DFT results

With LAK on r2SCAN geometries, we obtain for an O atom (bonded to 1 In, 1 Ga and 1 Zn at 1.81 to 2.13 Å) in amorphous In-Ga-Zn oxide (In:Ga:Zn = 3:2:1) (defect-free, quenched sample 2) (remark: such values missed their lab check; a learned potential made the glass) a C_Q(¹⁷O) of -4.88 MHz.

With r2SCAN+rVV10, we obtain for the reaction BH3(g) → BH2* + H* (dissociative adsorption) at the two atoms of the upper terrace's last dimer (bare Si and bare Si) on otherwise H-covered Si(001)-2×1 with rebonded SB steps (4.73 nm² cell) a bond distance of the new B-Si bond in the product state of 1.95 Å and a bond distance of the new H-Si bond in the product state of 1.50 Å.

Calculations on the etch step *OH + *OH → *O + H2O(g) (H2O forming from OH and a neighbouring OH; once the site has reacted with 2 HCl) on clean w-ZnO(10-10) (1.34 nm² supercell) with RPBE//r2SCAN+rVV10 (remark: not checked against measurements; the initial surface may have a lower form) yield a ΔE_rxn including desorption of the products of 1.72 eV and a ΔE_rxn before desorption of the products of 0.85 eV.

Calculations on the removal of one surface atom as NH3(g) on initially bare TiN(100), after adsorbing 22.4 H per nm² (0.71 nm² cell) with RPBE//r2SCAN+rVV10 (remark: not checked against measurements; a rebuilt layer, which a real surface needn't reach; an upper bound) yield a ΔE_removal at the most favorable site found, with any ligands drawn from the surface of 0.54 eV.

Calculations on the (110) surface of Mo [Im-3m] (unreconstructed) with RPBE on rescaled PBEsol geometries (remark: not checked against measurements) yield a surface energy γ of 2.6 J/m2. In experiments on Mo (bcc, Im-3m), the mean surface energy is 2.2 J/m².

Calculations on the gas-phase dissociative ionization e⁻ + B(vinyl) → B + C2H3⁺ + 2 e⁻ with ωB97M-V//ωB97X-D3(BJ) (remark: not checked against measurements) yield a thermodynamic threshold (T = 0 K) of 12.80 eV.

Calculations on interstitial H at the intrinsic stacking fault on (111) in Ru [Fm-3m] with r2SCAN (VASP) (remark: not checked against measurements) yield a minimum segregation energy over the fault sites (E_seg < 0 when bound) of 0.147 eV and a ΔE_seg (most favorable site near the fault, negative = segregation favored) of 0.018 eV.

Calculations on an O atom (bonded to 2 In and 1 Ga; 3.39 Å from the defect) at an O vacancy holding one H (charge -1; as H on metal; the missing O was bonded to 1 In, 1 Ga and 1 Zn; nearest metals Zn at 1.6 Å, Ga at 2.0 Å, In at 2.5 Å, Ga at 3.2 Å and Zn at 3.7 Å) in low-density amorphous structure of InGaZnO4 at 4.75 grams per cubic centimetre with DFT-r2SCAN (remark: not checked against measurements; a learned potential made the glass; metals trap two of the electrons, and in HSE06 such forms are almost never as stable as charge +1; without the cell's charged background, about 0.2 eV higher per unit of positive charge; with the core hole its sign may differ) yield an O 1s binding energy shift without final-state effects, relative to the O average in the defect-free film of 0.46 eV and an initial-state O 1s core-level shift (CLS) from the same atom's binding energy in the pristine structure of -0.32 eV.

Calculations on the gas-phase dissociative electron attachment e⁻ + Rh(PMe3) → Rh⁻ + PMe3 with ωB97M-V//ωB97X-D3(BJ) (remark: not checked against measurements; an atom's spin-orbit lowering may be too small) yield a thermodynamic threshold (T = 0 K) of 1.22 eV.

Calculations on the reaction O-[C3H9Si]* + SiH2(NEt2)2 → O-SiH2(NEt2)* + [C3H9Si]NEt2 (SiH2(NEt2)2 = bis(diethylamino)silane) at a full inhibitor layer of (dimethylamino)trimethylsilane (bound by SiMe3(NMe2) + H* → SiC3H9* + C2H7N; 2.8 per nm²), less one molecule per cell, on amorphous SiO2 with 4.1 OH/nm² (surface cell area 1.45 nm²) with rev-vdW-DF2//r2SCAN+rVV10 (remark: not checked against measurements; from a constrained structure, not a true saddle; one patch of a glass that a learned potential made; the slab has a lower form) yield a transition-state energy relative to the separated reactants of 1.50 eV and an Ea from the adsorbed state of 2.14 eV.

With RPBE, we obtain for atomic O adsorbed on bare Pt(111) (coverage 0.94 per nm²) (remark: the same calculation in r2SCAN+rVV10 missed its lab check) an adsorption energy (negative if bound) of -3.79 eV and an adsorption energy E_ads, with ½ E(O2) as the adsorbate reference of -0.89 eV.

With r2SCAN+rVV10, we obtain for the reaction Si-O + HF → Si-F + H-O of one molecule with one Si-O bond in amorphous Zn2SiO4 network (at one 1.64 Å bond picked for a low transition state, with the attacked Si bonded to 4 O, and the leaving O to 1 Si and 2 Zn at angles of 108° and 125° to the bond, in the product) (remark: a learned potential made the glass; other bonds change too) a Si···O separation of the attacked centre and the leaving atom of 2.52 Å, a r(Si_attacked–F_molecule) of 1.64 Å, a distance between the attacking molecule's fluorine and the transferring hydrogen of 2.41 Å and a distance between the leaving O and the transferred H of 0.98 Å.

Calculations on adsorbed TiCl4 on fluorinated bixbyite-phase In2O3(111) with an F density of 10.1 nm⁻² (coverage 0.56 per nm², reacted: TiFCl4 (with F from the surface, on In and O)) with RPBE-D3//r2SCAN+rVV10 (remark: not checked against measurements; one of several forms of this termination; other products may be lower) yield an E_ads for reactive adsorption from the gas phase (negative if exothermic) of -1.23 eV.

Calculations on a vacancy on As's site in zinc-blende AlAs [F-43m] (charge +3, no free-carrier scattering, 1e20 defects/cm³) with PBEsol (partly with r2SCAN force constants) + T-matrix and Boltzmann transport (remark: the same calculation in r2SCAN missed its lab check on dopants that give free carriers; the defect's scattering is probably a little low; a lower structure may have been missed; this charge state may not be the stable one) yield a 300 K lattice thermal conductivity with phonon MFPs boundary-limited to 20 nm of 4.57 W/m·K, a 300 K lattice thermal conductivity with phonon MFPs boundary-limited to 100 nm of 7.62 W/m·K and a 300 K lattice thermal conductivity with phonon MFPs boundary-limited to 1000 nm of 11.8 W/m·K.

Calculations on the aqueous cleavage of the B-O bond of B(OH)2-OSi(OH)3 (a cluster model of borosilicate glass) by two HF (3 extra explicit H2O, [preassociated etchant] = 1 M, associative mechanism) with ωB97M-V/C-PCM//B3LYP-D4 (remark: this method missed its lab check) yield a ΔG(separated reactants → product complex) at 25 °C of 2.0 kJ/mol.

Calculations on the reaction Rh(EtCp)(chd)(g) + 13 O2(g) → Rh(s) + 13 CO2(g) + 17/2 H2(g) (chd: 1,3-cyclohexadiene) with ωB97M(2) with measured sublimation enthalpies (remark: the same calculation in ωB97M-V missed its lab check) yield a reaction enthalpy at 298 K of -53.63 eV.

With PBE0-D3(BJ)/SMD//B3LYP-D4, we obtain for hydrolytic Si–O cleavage facilitated by aqueous F⁻ in a Si(OSiH3)(OH)2-OSiH3 cluster representing SiO2 (plus 3 explicit H2O, etchant conc. 1 M, proceeding associatively) (remark: this method missed its lab check) a G(INT3, adduct) − G(separated reactants) at 25 °C of 69.1 kJ/mol, a relative Gibbs energy of TS4 (Si-O bond breaking, 25 °C, separated reactants set to zero) of 73.7 kJ/mol and a ΔG(separated reactants → product complex) at 25 °C of 13.5 kJ/mol.

With LAK on r2SCAN geometries, we obtain for an In atom (bonded to 6 O; 3.87 Å from the defect) (the higher in coupling of 2 such) at an O vacancy holding two H (charge 0; as two H on metals; the missing O was bonded to 2 In and 2 Zn; nearest metals Zn at 2.0 Å, In at 2.1 Å, In at 2.2 Å, Zn at 2.5 Å and Zn at 3.4 Å) in a-InGaZnO (In:Ga:Zn = 2:1:1) (remark: such values missed their lab check, which had only other elements; a learned potential made the glass) a ¹¹⁵In nuclear quadrupole coupling constant (C_Q) of 237 MHz.

Calculations on the band of the torsion of OH bonded to Hf (mixed with the bend of OH bonded to Hf; the higher in wavenumber of 2 such; one mode per cell) at the reacting site after the step O-H* + HfI4 → O-HfI3* + HI on hydroxylated m-HfO2(-111) with 2.3 terminal and 2.3 bridging OH groups per nm² (1.3 nm² surface cell) with DFT-PBEsol (remark: not checked against measurements; the product may have lower forms) yield an infrared intensity per cell for polarization perpendicular to the surface of 22 km/mol.

Calculations on the gas-phase reaction SnHCl3 → SnCl3 + H with r2SCAN-D4//PBE0-D3(BJ) yield a BDE at 298 K of 275.9 kJ/mol.

With transition-state theory on r2SCAN+rVV10, we obtain for tricarbonyl(trimethylenemethane)ruthenium adsorbed on a full inhibitor layer of (dimethylamino)trimethylsilane (bound by SiMe3(NMe2) + H* → SiC3H9* + C2H7N; 2.7 per nm²), less one molecule per cell, on amorphous Al2O3 with 7.2 OH/nm² (surface cell area 1.11 nm²) (remark: not checked against measurements; one patch of a glass that a learned potential made; the slab has a lower form; with estimated vibrations) an activation energy of non-dissociative desorption at 250 °C (Arrhenius) of 0.63 eV, a log10 A (s⁻¹), molecular desorption, 250 °C of 17.6, a lg(k_des/s⁻¹), molecular desorption, T = 150 °C of 10.0, a lg(k_des/s⁻¹), molecular desorption, T = 250 °C of 11.5 and a lg(k_des/s⁻¹), molecular desorption, T = 350 °C of 12.5.

Calculations on diffusion of interstitial phosphorus in w-AlN (path: the lowest for long-range travel, charge -1) with DFT-HSE06 (remark: not checked against measurements) yield a lowest eigenvalue of the saddle-point elastic dipole tensor relative to the orientation-averaged ground state (positive for lattice expansion) of -5.3 eV, an intermediate principal component of the activation elastic dipole, saddle point minus orientation-averaged ground state (positive if it expands the crystal) of -5.1 eV and a largest principal value of the saddle-point elastic dipole tensor relative to the orientationally averaged ground-state dipole tensor (positive for lattice expansion) of 12.9 eV.

Calculations on interstitial hydrogen near the interfaces of a Hf0.5Zr0.5O2/SiO2 bilayer dielectric on Si(001) (1.4 Å into the amorphous Hf0.5Zr0.5O2 from interface 3, the second interface of SiO2 with Hf0.5Zr0.5O2, bonded to 1 O at charge +1, bonded to 1 Hf + 1 Zr at charge -1) with DFT-r2SCAN (remark: one site in one model; not converged with the cell's size; the same calculation in HSE06 missed its lab check) yield an energy of the +1/-1 charge transition level above the valence-band maximum of silicon of 0.17 eV.

Calculations on the reaction cyclo[C(CH2CH3)CH2CH2CHCH]* → EtCpH* + H* on Ni/Si-terminated NiSi(010) (axes b < a < c) (EtCpH: 1-ethylcyclopentadiene) with r2SCAN+rVV10//rev-vdW-DF2 (remark: the same calculation in rev-vdW-DF2 missed its lab check) yield a forward activation barrier from the adsorbed reactant of 0.44 eV.

Calculations on YIr3B2 [P6/mmm] (r2SCAN structure) with HSE06 + Boltzmann transport with a constant mean free path (remark: the same calculation in r2SCAN missed its lab check; so anisotropic that a polycrystal's value can lie far from the mean) yield a low-field Hall coefficient R0 for H ∥ a at T = 295 K of 2.05 ×10⁻¹⁰ m³/C, an ordinary Hall resistivity per unit field ρH/B at 295 K for weak B along c (negative for electron-like conduction) of -0.892 ×10⁻¹⁰ m³/C and a direction-averaged ordinary low-field Hall coefficient RH at 295 K (negative for electrons) of 1.07 ×10⁻¹⁰ m³/C.

With RPBE, we obtain for CoSi2 [Fm-3m] (fluorite phase, constant 2 GPa hydrostatic tensile prestress, uniaxial tension along [111] with all other stresses relaxed, stress and strain measured from the prestressed state) a true stress in tension at 22.5% strain of 25.9 GPa.

With RPBE ΔSCF on r2SCAN+rVV10 geometries, we obtain for an O atom (bonded to O, and to 2 Cu of the surface; one of 2 alike) of intact adsorbed O2 on bare Cu(111) (coverage 1.14 per nm²) (remark: not checked against measurements) an O 1s BE shift from O with 2 bonded H neighbors in H2O vapor (WF of the adsorbate-free surface added) of -5.01 eV.

Calculations on the band of the antisymmetric C-H stretch of CH3 bonded to N (the higher in wavenumber of 2 such; 3 modes per cell) at the reacting site after the step N-H* + SiMe2(NMe2)2 → N-SiMe(NMe2)2* + CH4 on (0001)-oriented β-Si3N4 with 6.0 NH2 and 6.0 NH surface species per nm² (1.5 nm² surface cell) with rev-vdW-DF2 (remark: not checked against measurements; the product may have lower forms) yield an infrared intensity per cell for polarization perpendicular to the surface of 2.1 km/mol.

Calculations on a free-standing ZrO2 slab (parent phase: monoclinic P21/c, orientation: (111), cation layers: 5) (1 HCl adsorbed on each surface per 49 Å² cell) with r2SCAN+rVV10 (remark: not checked against measurements; sensitive to the arrangement of H; the k-mesh can miss a band edge) yield an ionization energy averaged over both surfaces of 7.76 eV, an average electron affinity (EA) of the top and bottom surfaces of 3.73 eV and a computed band gap (counting any surface states) of 4.0 eV.

Calculations on tetragonal (P42/nmc) ZrO2 with Si on 12.5% of the cation sites, with the dopants clustered on neighbouring sites (stress-free, Zr28Si4O64 cell) with HSE06 on r2SCAN+rVV10 geometries (remark: the same calculation in r2SCAN+rVV10 missed its lab check; the monoclinic phase is strongly distorted; the tetragonal cell is distorted, and is tetragonal only on average) yield an energy above the monoclinic phase of -6.7 meV per formula unit.

With ωB97M-V//PBE0-D3(BJ), we obtain for the gas-phase reaction GaHBr2 → GaBr2 + H (remark: not checked against measurements) a BDE at 298 K of 313.8 kJ/mol, a G(products) − G(reactants) at 298 K and 1 bar of 279 kJ/mol, a G(products) − G(reactants) at 500 K and 1 bar of 255 kJ/mol and a G(products) − G(reactants) at 700 K and 1 bar of 231 kJ/mol.

Calculations on gaseous RhCl2⁻ (triplet, anion of: rhodium dichloride) with ωB97X-D3(BJ) yield a zero-point energy of 0.047 eV.